compound & space group & case & theory & result & measured \\
\hline
TiNbWAl$_5$ & P4/mmm & Re$_{\mathrm{W}}$ defect, 1 in 4 & DFT-r2SCAN & lattice constant a 3.910 angstrom; lattice parameter c 8.243 angstrom; average distance from the dopant site to its 12 nearest neighbors 2.790 angstrom; atomic volume change ΔΩ/Ω$_0$ -0.262 % & - \\
Sn2Ge2SSe7 & P1 & - & r2SCAN+D3(BJ) & lattice constant a 3.689 angstrom; unit-cell edge length b 6.406 angstrom; lattice parameter c 12.85 angstrom & - \\
Fe$_2$Pt$_2$PdNi$_3$ & C2/m & - & DFT-PBEsol & lattice constant a 7.454 angstrom; unit-cell edge length b 7.212 angstrom; lattice parameter c 5.269 angstrom; crystallographic density D$_x$ 12.95 g/cm^3; mean nearest-neighbor separation 2.593 angstrom; mean separation ⟨d⟩ between nickel and its 12 closest neighbors 2.611 angstrom & - \\
TiPd$_5$Sb & P4/mmm & Cd$_{\mathrm{Sb}}$ defect, 1 in 4 & DFT-r2SCAN & lattice constant a 3.956 angstrom; lattice parameter c 7.447 angstrom; average distance from the dopant site to its 8 nearest neighbors 2.723 angstrom; atomic volume change ΔΩ/Ω$_0$ -0.419 % & - \\
YPd$_3$Au$_4$ & Immm & - & DFT-r2SCAN & lattice constant a 3.985 angstrom; unit-cell edge length b 4.149 angstrom; lattice parameter c 16.84 angstrom; crystallographic density D$_x$ 14.27 g/cm^3; mean nearest-neighbor separation 2.862 angstrom; minimum interatomic distance 2.847 angstrom & - \\
La$_6$Ir$_2$CoAu & R3 & Li$_{\mathrm{Au}}$ defect, 1 in 4 & DFT-r2SCAN & lattice constant a 7.239 angstrom; lattice parameter c 20.09 angstrom; average distance from the dopant site to its 7 nearest neighbors 3.182 angstrom; atomic volume change ΔΩ/Ω$_0$ 0.423 % & - \\
calcium disilicide (CaSi$_2$) & I4$_1$/amd & - & DFT-r2SCAN & lattice constant a 4.262 angstrom; lattice parameter c 13.52 angstrom & a = 4.283, c = 13.52 Å (α-ThSi2 type, high-pressure high-temperature synthesised form, X-ray diffraction) \\
CdSn3O4 & P21/m & - & r2SCAN+D3(BJ) & lattice constant a 7.355 angstrom; unit-cell edge length b 4.019 angstrom; lattice parameter c 9.399 angstrom & - \\
MoO3-II & P21/m & Te substituting for Mo, 1 in 8 & r2SCAN+rVV10 & lattice constant a 3.845 angstrom; unit-cell edge length b 3.716 angstrom; lattice parameter c 7.068 angstrom; average distance from the dopant site to its 4 nearest neighbors 1.893 angstrom; atomic volume change ΔΩ/Ω$_0$ -0.779 % & - \\
Ta$_5$GaB$_2$ & Fmmm & - & DFT-r2SCAN & lattice constant a 8.849 angstrom; unit-cell edge length b 8.849 angstrom; lattice parameter c 11.65 angstrom & - \\
chalcopyrite silver indium diselenide & I$\bar{4}$2d & - & DFT-r2SCAN & lattice constant a 6.154 angstrom; lattice parameter c 11.86 angstrom & a = 6.102, c = 11.69 Å (chalcopyrite, 298 K) \\
Ta2WCN2 & P1 & sulfur replacing nitrogen (S(N)) (site 2 of 2), 1 out of 12 & DFT-r2SCAN & lattice constant a 2.904 angstrom; unit-cell edge length b 5.227 angstrom; lattice parameter c 5.276 angstrom; average distance from the dopant site to its 5 nearest neighbors 2.323 angstrom; atomic volume change ΔΩ/Ω$_0$ 2.753 % & - \\
Y$_2$C$_3$N$_6$ & P$\bar{1}$ & - & DFT-r2SCAN & lattice constant a 3.775 angstrom; unit-cell edge length b 5.225 angstrom; lattice parameter c 7.391 angstrom & - \\
CoNi$_3$Cu$_2$Al$_6$ & P4mm & - & DFT-PBEsol & lattice constant a 2.883 angstrom; lattice parameter c 17.35 angstrom & - \\
elpasolite K$_2$NaCrF$_6$ & - & Sn$_{\mathrm{Cr}}$ defect, 1 in 4 & DFT-r2SCAN & lattice constant a 8.343 angstrom; average distance from the dopant site to its 6 nearest neighbors 2.117 angstrom; atomic volume change ΔΩ/Ω$_0$ 4.021 % & - \\
ordered Cd$_{0.75}$Zn$_{0.25}$O & Cmmm & - & DFT-r2SCAN & lattice constant a 6.529 angstrom; unit-cell edge length b 9.158 angstrom; lattice parameter c 3.280 angstrom & - \\